| compound | functional | remark | Cl–V pair migration energy along [001] (Cu sites) [eV] | Cl–V pair migration energy along [2-30] (Cu sites) [eV] |
|---|---|---|---|---|
| Cl diffusion along the Σ13 (320)[001] symmetric tilt grain boundary in fcc Cu | RPBE | the same calculation in r2SCAN missed its lab check | 0.98 | 1.32 |